Simulation summary

- C10H8HgI2N2S2 (C2/c): r²SCAN+rVV10 shifted to the HSE06 gap onset of direct absorption at 1 per μm 3.99 eV, calculated onset above band gap 0.02 eV, onset of direct absorption at 10 per μm 4.03 eV, direct absorption at 589 nm 0.00 per μm, efficiency of an ideal solar cell 0.5 μm thick by direct absorption 0.0 %
- NdO2PmS (P3m1): r²SCAN shifted to the HSE06 gap (remark: 4f levels left out) onset of direct absorption at 1 per μm 4.75 eV, calculated onset above band gap 0.81 eV, onset of direct absorption at 10 per μm 5.14 eV, direct absorption at 589 nm 0.00 per μm, efficiency of an ideal solar cell 0.5 μm thick by direct absorption 0.0 %
- NaNpN2 (C2/m): r²SCAN shifted to the HSE06 gap onset of direct absorption at 1 per μm 2.95 eV, calculated onset above band gap 0.06 eV, onset of direct absorption at 10 per μm 2.99 eV, direct absorption at 589 nm 0.00 per μm, efficiency of an ideal solar cell 0.5 μm thick by direct absorption 5.1 %
- C9H13NO4 (P21): r²SCAN+rVV10 shifted to the HSE06 gap onset of direct absorption at 1 per μm 5.50 eV, calculated onset above band gap 0.03 eV, onset of direct absorption at 10 per μm 5.60 eV, direct absorption at 589 nm 0.00 per μm, efficiency of an ideal solar cell 0.5 μm thick by direct absorption 0.0 %
- CdLaRbS3 (Cmcm): r²SCAN+rVV10 shifted to the HSE06 gap onset of direct absorption at 1 per μm 3.58 eV, calculated onset above band gap 0.06 eV, onset of direct absorption at 10 per μm 4.21 eV, direct absorption at 589 nm 0.00 per μm, efficiency of an ideal solar cell 0.5 μm thick by direct absorption 0.9 %
- CoF11NaZr2 (C2/m): r²SCAN+U shifted to the HSE06 gap onset of direct absorption at 1 per μm 5.84 eV, calculated onset above band gap 0.68 eV, onset of direct absorption at 10 per μm 8.60 eV, direct absorption at 589 nm 0.00 per μm, efficiency of an ideal solar cell 0.5 μm thick by direct absorption 0.0 %
- Br11Na (P-1): r²SCAN+rVV10 shifted to the HSE06 gap onset of direct absorption at 1 per μm 2.82 eV, calculated onset above band gap 0.20 eV, onset of direct absorption at 10 per μm 3.10 eV, direct absorption at 589 nm 0.00 per μm, efficiency of an ideal solar cell 0.5 μm thick by direct absorption 6.3 %
- C7H5NO5Sr (P-1): r²SCAN+rVV10 shifted to the HSE06 gap onset of direct absorption at 1 per μm 4.38 eV, calculated onset above band gap 0.10 eV, onset of direct absorption at 10 per μm 4.51 eV, direct absorption at 589 nm 0.00 per μm, efficiency of an ideal solar cell 0.5 μm thick by direct absorption 0.0 %
- Br6Na2Zr (R-3): r²SCAN+rVV10 shifted to the HSE06 gap onset of direct absorption at 1 per μm 3.94 eV, calculated onset above band gap 0.09 eV, onset of direct absorption at 10 per μm 4.12 eV, direct absorption at 589 nm 0.00 per μm, efficiency of an ideal solar cell 0.5 μm thick by direct absorption 0.1 %
- La3Fe4CmO12 (Pm): r²SCAN+U shifted to the HSE06 gap onset of direct absorption at 1 per μm 3.73 eV, calculated onset above band gap 0.10 eV, onset of direct absorption at 10 per μm 3.93 eV, direct absorption at 589 nm 0.00 per μm, efficiency of an ideal solar cell 0.5 μm thick by direct absorption 0.5 %
- ZrTa(PO4)3 (R3c): r²SCAN shifted to the HSE06 gap onset of direct absorption at 1 per μm 5.54 eV, calculated onset above band gap 0.04 eV, onset of direct absorption at 10 per μm 5.82 eV, direct absorption at 589 nm 0.00 per μm, efficiency of an ideal solar cell 0.5 μm thick by direct absorption 0.0 %
- BDy3O9W (P63): r²SCAN shifted to the HSE06 gap (remark: 4f levels left out) onset of direct absorption at 1 per μm 5.11 eV, calculated onset above band gap 0.23 eV, onset of direct absorption at 10 per μm 5.43 eV, direct absorption at 589 nm 0.00 per μm, efficiency of an ideal solar cell 0.5 μm thick by direct absorption 0.0 %